Simulation summary

[HSE06] UAgP2 (space group I4/mmm): magnetic moment = 0.51 μB/atom